Simulation summary

compound  space group  case  theory  remark  result
amorphous HfO2 with 6.7 OH per 100 Å² of surface  -  reaction O-H* + Ru(EtCp)2 → O-Ru(EtCp)* + EtCpH (Ru(EtCp)2 = bis(ethylcyclopentadienyl)ruthenium) at a full inhibitor layer of acetylacetone (enol) (bound by Hacac + OH* → C5H7O2* + H2O; 3.3 per nm²), lateral cell area: 1.19 nm²  ωB97M-V//r2SCAN+rVV10  not checked against measurements; a higher saddle may lie on the way; a surface atom is drawn up, over an unknown barrier; an unconfirmed saddle; one patch of a glass that a learned potential made  transition-state energy relative to the separated reactants 4.11 eV; ΔE_TS, inhibited minus uninhibited surface, each at its best site 3.20 eV
the reaction cyclo[C(CH2CH3)CH2CH2CH2CH2CH]* → cyclo[C(CH2CH3)CH2CH2CH2CHCH]* + H* on Ru(10-11)  -  -  rev-vdW-DF2  not checked against measurements  reaction energy with each species adsorbed separately -0.71 eV
Al(CH3)F on the mixed aluminum/rhodium-terminated RhAl (110) surface  -  -  rev-vdW-DF2  -  adsorbate net charge from Bader charge analysis 0.37 e; work function change upon adsorption at one adsorbate per 1.01 nm² -0.06 eV; ω_max of the adsorbate (harmonic) 3014 cm^-1
AlI adsorbate on Mo(111)  -  -  rev-vdW-DF2  -  change in zero-point energy upon adsorption 0.04 eV; adsorbate net charge from Bader charge analysis 0.09 e; work function change upon adsorption at one adsorbate per 1.2 nm² 0.18 eV; ω_max of the adsorbate (harmonic) 279 cm^-1
H/Si(111) at 1 ML coverage (one H atop each surface Si)  -  band of the antisymmetric deformation of CH3 bonded to N (the higher in wavenumber of 2 such; 3 modes per cell) at the reacting site after the step Si-H* + Hf(NEtMe)4 → Si-Hf(NEtMe)3* + HNEtMe, lateral cell size 1.2 nm²  PBEsol  not checked against measurements; the product may have lower forms  IR intensity per cell from the dynamic dipole normal to the surface 20 km/mol
gaseous MoMeCl2  -  name: dichloro(methyl)molybdenum  ωB97X-D3(BJ)  -  distance between the molybdenum and carbon atoms 2.075 Å; distance from central Mo to ligand Cl 2.256 Å; minimum C-Mo-Cl angle 115 degrees; widest C–Mo–Cl angle 116 degrees; θ(Cl–Mo–Cl) 127 degrees
isolated Cl⁰–Ge⁰ atom pair  -  lowest-lying electronic state obtained  scalar-relativistic r2SCAN  -  energy of the HOMO with the atoms 1.8 Å apart -3.68 eV; energy of the HOMO with the atoms 2 Å apart -4.10 eV
HfZrO4 (HZO)  Pc, no. 7  C dopant on an O site, polar orthorhombic phase, Hf and Zr in alternate (001) planes, charge -1, spin 1/2, on the O site with 2 Hf and 2 Zr at a mean 2.19 Å, about C1 symmetry, nucleus: O with 2 Hf at 2.13 to 2.23 Å and 2 Zr at 2.17 to 2.28 Å, 2.55 Å from the atom with the most spin  r2SCAN on HSE06 geometries  this charge is never the stable one; in a test radical the isotropic part was over 25% off the all-electron value  isotropic ¹⁷O hyperfine constant A_iso -25.7 MHz; ¹⁷O axial hyperfine parameter b with A∥ = a + 2b -8.80 MHz
an isolated pair of neutral Ne and Co atoms  -  lowest electronic state found, spin-unrestricted  scalar-relativistic r2SCAN  -  ⟨S²⟩ value at R = 0.15 Å 0.76; ⟨S²⟩ value at R = 0.2 Å 0.76; ⟨S²⟩ value at R = 0.25 Å 0.75; ⟨S²⟩ value at R = 0.3 Å 0.75; ⟨S²⟩ value at R = 0.35 Å 0.78; ⟨S²⟩ value at R = 0.4 Å 0.78
free sheet of graphene  -  one impact of a neutral 35 eV Ar atom, incidence: normal, aim offset: 0.1 Å from center of widest top-layer gap, impact parameters: 1.32 Å (C, top) and 1.36 Å (C, top), slab: 0 K, depth origin: highest host atom (negative = above)  r2SCAN molecular dynamics  one trajectory, not a mean  projectile depth position (t = 1 fs) -3.17 Å; projectile depth position (t = 6 fs) -2.52 Å; projectile depth position (t = 11.1 fs) -1.87 Å; projectile depth position (t = 16.8 fs) -1.24 Å; projectile depth position (t = 19.7 fs) -0.99 Å; projectile depth position (t = 31.8 fs) -0.55 Å
bare Ru(0001) vs. a-SiO2 (4.1 OH/nm²)  -  initial uptake of tris(dimethylamino)silane with no inhibitor, 10 Pa precursor partial pressure  transition-state theory on r2SCAN+rVV10 (no better than guessing on published processes)  this method missed its lab check on sticking probabilities; first steps on ideal surfaces, not a film's selectivity; one patch of a glass that a learned potential made; the slab has a lower form; this approach missed its lab check on selectivity; uptake on Ru(0001) may be too high  orders of magnitude by which uptake on Ru(0001) is faster than on SiO2 at 150 °C 1.7; orders of magnitude by which uptake on Ru(0001) is faster than on SiO2 at 250 °C 2.8; orders of magnitude by which uptake on Ru(0001) is faster than on SiO2 at 350 °C 3.5
bare Si0.5Ge0.5(100)-p(2×2) with asymmetric dimers  -  recoil ejection of Si from the surface, kick along the outward normal to the Si atom, which has 2 Si-Ge and 1 Si-Si bonds to the surface and lies 0.90 Å below the highest atom, 1.22 nm² cell at 0 K, one trajectory after a recoil of 6.718 eV  r2SCAN molecular dynamics  -  force pulling the Si atom back toward the surface at 88.49 fs 0.56 eV/Å; force pulling the Si atom back toward the surface at 116.31 fs 0.33 eV/Å; force pulling the Si atom back toward the surface at 156.06 fs 0.21 eV/Å
Si DB with three O nearest neighbours near the Si(001)/SiO2 interface (model #2)  -  2.6 Å into the amorphous SiO2 from interface 1, total charge 0, reaction: Si• + H2 → Si-H + H  RPBE + transition-state theory with a kT/h prefactor  one path at one site in one model; the reactants have a lower arrangement; the same calculation in HSE06 missed its lab check  log10 of the ZPE-corrected forward rate constant in s⁻¹ at 125 °C 9.1; log10 of the ZPE-corrected forward rate constant in s⁻¹ at 400 °C 10.9
clean Cu2O(111) surface  -  etch step HCl(g) → Cl (on 1 Cu) + H (on 1 O) (HCl splitting its H-Cl bond, starting over Cu and O), periodic slab with a lateral area of 1.24 nm²  r2SCAN+rVV10  not checked against measurements; the surface is metastable, as it has a lower form  product energy relative to the separated reactants -1.85 eV
interstitial C at the (211) twin boundary in θ-CuAl2  -  solute concentration per unit boundary area: 1.36 nm⁻²  RPBE  not checked against measurements; may include another fault beside the boundary  segregation energy from the same sort of site in bulk CuAl2 (negative if bound) at the most stable site -0.14 eV
acid attack by aqueous H3O⁺ that hydrolyzes the Si-N bond of the Si oxynitride model cluster Si(NHSiH3)(OSiH3)(OH)-NHSiH3  -  with 3 extra explicit solvent waters and 1 molar etchant, a second alternative (associative) to the lowest-lying pathway found  r2SCAN-D4/SMD//B3LYP-D4  this method missed its lab check; ωB97M-V's Si-N barriers are far below those from measured etch rates  maximum Gibbs energy rise from the reactants or any minimum to a later transition state at 25 °C 50.6 kJ mol⁻¹